First-principles data

We ran r2SCAN+rVV10 on BiIn2Au (P-3m1) and found that its theoretical density is 10.11 g/cc, its energy above the lowest-energy combination of other phases is 42 meV atom⁻¹, its energy of cohesion is 3.09 eV atom⁻¹ and its D(E_F) is 0.36 per eV per atom. When Th2NaB3N6 (P-1) is calculated with r2SCAN+rVV10, the theoretical density is 6.98 g/cc and the energy of cohesion is 6.58 eV atom⁻¹. We ran r²SCAN on In3YN4 (P3m1) and found that its theoretical density is 6.54 g/cc and its energy of cohesion is 4.30 eV atom⁻¹. We ran r2SCAN+rVV10 on C19N (P-1) and found that its theoretical density is 2.33 g/cc, its energy above the lowest-energy combination of other phases is 43 meV atom⁻¹ and its energy of cohesion is 7.52 eV atom⁻¹. When B2O3-I is calculated with r2SCAN+rVV10, the theoretical density is 2.60 g/cc, the energy above the lowest-energy combination of other phases is -1297 meV atom⁻¹ and the energy of cohesion is 6.81 eV atom⁻¹. Measurements on it find a density of 2.56 g/cm³ (B2O3-I (hexagonal)) and a cohesive energy of 6.4718 eV per atom (hexagonal, 0 K). When Cr2PoTe2 (C2/c) is calculated with r²SCAN, the theoretical density is 7.11 g/cc, the energy above the lowest-energy combination of other phases is 3 meV atom⁻¹ and the D(E_F) is 0.26 per eV per atom. We ran r2SCAN+rVV10 on HfTiMnNiSi2 (P31m) and found that its theoretical density is 7.77 g/cc, its energy above the lowest-energy combination of other phases is 67 meV atom⁻¹, its energy of cohesion is 5.68 eV atom⁻¹ and its D(E_F) is 0.63 per eV per atom. We ran r2SCAN+rVV10 on Pd5Te4 (I4/m) and found that its theoretical density is 9.22 g/cc, its energy of cohesion is 3.91 eV atom⁻¹ and its D(E_F) is 0.463 per eV per atom. We ran r²SCAN on Ga3Th4La3 (P63mc) and found that its theoretical density is 8.50 g/cc, its energy above the lowest-energy combination of other phases is 62 meV atom⁻¹, its energy of cohesion is 4.76 eV atom⁻¹ and its D(E_F) is 0.76 per eV per atom. When AuWSe3 (P21/m) is calculated with r2SCAN+rVV10, the theoretical density is 9.22 g/cc, the energy above the lowest-energy combination of other phases is 38 meV atom⁻¹, the energy of cohesion is 4.43 eV atom⁻¹ and the D(E_F) is 0.01 per eV per atom. When ZrSc2Y2P3 (Pnma) is calculated with r2SCAN+rVV10, the theoretical density is 4.67 g/cc and the D(E_F) is 0.60 per eV per atom. When SiTeSe (C2/m) is calculated with r2SCAN+rVV10, the theoretical density is 4.11 g/cc, the energy above the lowest-energy combination of other phases is 32 meV atom⁻¹ and the energy of cohesion is 3.60 eV atom⁻¹. When Sn3AlBa (I4mm) is calculated with r²SCAN, the theoretical density is 5.81 g/cc, the energy above the lowest-energy combination of other phases is 58 meV atom⁻¹, the energy of cohesion is 3.44 eV atom⁻¹ and the D(E_F) is 0.34 per eV per atom. When Sn2Au3Cs3 (R-3m) is calculated with r²SCAN, the theoretical density is 6.31 g/cc, the energy of cohesion is 2.72 eV atom⁻¹ and the D(E_F) is 0.094 per eV per atom. When WBeZn2N4 (I-4) is calculated with r²SCAN, the theoretical density is 7.20 g/cc, the energy above the lowest-energy combination of other phases is 14 meV atom⁻¹ and the energy of cohesion is 4.82 eV atom⁻¹. When La2Ba3Sb4 (P21/c) is calculated with r²SCAN, the theoretical density is 5.71 g/cc, the energy above the lowest-energy combination of other phases is 43 meV atom⁻¹ and the energy of cohesion is 4.07 eV atom⁻¹. When RuIrO6Te (P21) is calculated with r2SCAN+rVV10, the theoretical density is 7.88 g/cc, the energy above the lowest-energy combination of other phases is 134 meV atom⁻¹, the energy of cohesion is 4.75 eV atom⁻¹ and the D(E_F) is 0.12 per eV per atom. When Mo2SrO6 (P4/mmm) is calculated with r²SCAN, the theoretical density is 5.34 g/cc, the energy above the lowest-energy combination of other phases is 76 meV atom⁻¹, the energy of cohesion is 5.82 eV atom⁻¹ and the D(E_F) is 0.30 per eV per atom. We ran r²SCAN on Au6Ti (R-3) and found that its theoretical density is 17.01 g/cc, its energy above the lowest-energy combination of other phases is 16 meV atom⁻¹, its energy of cohesion is 3.80 eV atom⁻¹ and its D(E_F) is 0.38 per eV per atom. When chalcopyrite FeCuS2 is calculated with r²SCAN, the theoretical density is 4.23 g/cc and the energy of cohesion is 4.16 eV atom⁻¹. In experiments on it, the density is 4.2 g/cm³. We ran r2SCAN+rVV10 on Cu2MgSiTe4 (Pnma) and found that its theoretical density is 5.22 g/cc, its energy above the lowest-energy combination of other phases is 72 meV atom⁻¹ and its energy of cohesion is 3.38 eV atom⁻¹. When Co4WNb (F-43m) is calculated with r²SCAN, the theoretical density is 11.20 g/cc, the energy of cohesion is 5.53 eV atom⁻¹ and the D(E_F) is 0.808 per eV per atom. We ran r2SCAN+rVV10 on AgAsSe3 (P21) and found that its theoretical density is 5.64 g/cc, its energy above the lowest-energy combination of other phases is 130 meV atom⁻¹, its energy of cohesion is 2.86 eV atom⁻¹ and its D(E_F) is 0.21 per eV per atom. We ran r²SCAN on V2ScGe (I41/amd) and found that its theoretical density is 5.59 g/cc, its energy above the lowest-energy combination of other phases is 51 meV atom⁻¹, its energy of cohesion is 4.79 eV atom⁻¹ and its D(E_F) is 0.61 per eV per atom. We ran r²SCAN on TiGeO4 (P2/c) and found that its theoretical density is 5.08 g/cc, its energy above the lowest-energy combination of other phases is 142 meV atom⁻¹ and its energy of cohesion is 5.75 eV atom⁻¹. We ran r2SCAN+rVV10 on VTiAgO5 (P21/c) and found that its theoretical density is 4.60 g/cc, its energy above the lowest-energy combination of other phases is 32 meV atom⁻¹ and its energy of cohesion is 5.82 eV atom⁻¹. We ran HSE on In2WO3 (P-1) and found that its theoretical density is 7.84 g/cc. When CaAlGe3 (P-3m1) is calculated with r²SCAN, the theoretical density is 4.17 g/cc, the energy above the lowest-energy combination of other phases is 40 meV atom⁻¹, the energy of cohesion is 3.83 eV atom⁻¹ and the D(E_F) is 0.05 per eV per atom. When Ti3Mo (R-3m) is calculated with r²SCAN, the theoretical density is 6.01 g/cc, the energy of cohesion is 4.93 eV atom⁻¹ and the D(E_F) is 1.247 per eV per atom. When Cr16GaCd6GeAsS31 (Cm) is calculated with r²SCAN, the theoretical density is 4.16 g/cc, the energy above the lowest-energy combination of other phases is 24 meV atom⁻¹ and the energy of cohesion is 3.87 eV atom⁻¹. When FeP3N6 (I-42d) is calculated with r2SCAN+rVV10, the theoretical density is 3.56 g/cc and the energy of cohesion is 4.86 eV atom⁻¹. When HfNi2O4 (Pnma) is calculated with r2SCAN+U, the theoretical density is 8.51 g/cc and the energy above the lowest-energy combination of other phases is 156 meV atom⁻¹.